Computed values

Co3Fe (Pmm2) | rev-vdW-DF2 | density of electronic states g(E) within roughly 0.2 eV on either side of the Fermi level 1.166 states/eV per atom | average Fermi velocity 2.178 10⁵ m/s | spin polarization ratio near the Fermi energy -47.77 % | maximum local spin moment 2.352 μ_B
1T-chromium disulfide | rev-vdW-DF2 | density of electronic states g(E) within roughly 0.2 eV on either side of the Fermi level 0.663 states/eV per atom | average Fermi velocity 2.688 10⁵ m/s | spin polarization ratio near the Fermi energy 85.73 % | maximum local spin moment 2.298 μ_B
Ni4GeSi3 (R3) | LDA | density of electronic states g(E) within roughly 0.2 eV on either side of the Fermi level 0.325 states/eV per atom
Al4CuTi (Amm2), +1% isotropic strain within the (001) plane | LDA | density of electronic states g(E) within roughly 0.2 eV on either side of the Fermi level 0.336 states/eV per atom
PdCoFe (I4mm) | revTPSS | density of electronic states g(E) within roughly 0.2 eV on either side of the Fermi level 0.742 states/eV per atom | average Fermi velocity 3.274 10⁵ m/s | spin polarization ratio near the Fermi energy -63.63 % | maximum local spin moment 2.901 μ_B
β-brass (CuZn) (Pm-3m) | r²SCAN | density of electronic states g(E) within roughly 0.2 eV on either side of the Fermi level 0.235 states/eV per atom | average Fermi velocity 14.05 10⁵ m/s
L12 Co3Nb (Pm-3m) | PBEsol | density of electronic states g(E) within roughly 0.2 eV on either side of the Fermi level 0.989 states/eV per atom | average Fermi velocity 2.668 10⁵ m/s | Hill-averaged shear modulus G_H 143.0 GPa | E_VRH 362.9 GPa | single-crystal elastic constant C11 399.7 GPa | single-crystal elastic constant C12 193.2 GPa
Mg2Li (P63/mmc) | LDA (remark: doubtful) | density of electronic states g(E) within roughly 0.2 eV on either side of the Fermi level 0.375 states/eV per atom
CuS (P42/mmc), -1.6% uniaxial strain along [100] | optB88-vdW | density of electronic states g(E) within roughly 0.2 eV on either side of the Fermi level 0.404 states/eV per atom | average Fermi velocity 5.943 10⁵ m/s | E(ε) − E(0) 1.319 meV/atom | stress along the uniaxial loading direction (positive for tension) -1.377 GPa
TiHfCN (R3m) | PBE | density of electronic states g(E) within roughly 0.2 eV on either side of the Fermi level 0.294 states/eV per atom | average Fermi velocity 6.708 10⁵ m/s
NiAs-type manganese antimonide (P63/mmc) | PBE | density of electronic states g(E) within roughly 0.2 eV on either side of the Fermi level 0.619 states/eV per atom | average Fermi velocity 4.019 10⁵ m/s | spin polarization ratio near the Fermi energy -8.92 % | maximum local spin moment 3.096 μ_B [expt.: ordered moment = 3.3 μB (powder, for Mn, 293 K, form factor extrapolated to H = 0, neutron diffraction)]
NiCo2Si6 (I4/mmm), biaxially strained by +2% in the (001) plane, cell otherwise fixed | PBE | density of electronic states g(E) within roughly 0.2 eV on either side of the Fermi level 0.269 states/eV per atom
AlInO3 (Pm-3m) | PBEsol | density of electronic states g(E) within roughly 0.2 eV on either side of the Fermi level 0.252 states/eV per atom
TiNbSe3Te (P3m1), +0.75% isotropic strain within the (0001) plane | r²SCAN (remark: doubtful: the average over energy may be far from the value at the Fermi level itself, and can even change the other way) | density of electronic states g(E) within roughly 0.2 eV on either side of the Fermi level 0.838 states/eV per atom
CuAu I, biaxially strained by +1% in the (001) plane, cell otherwise fixed | LDA | density of electronic states g(E) within roughly 0.2 eV on either side of the Fermi level 0.285 states/eV per atom | mean biaxial stress (tension positive) 3.966 GPa
GaHgTe2 (P-6m2), keeping the InGaTe2 lattice | PBE+D3(BJ) | density of electronic states g(E) within roughly 0.2 eV on either side of the Fermi level 0.466 states/eV per atom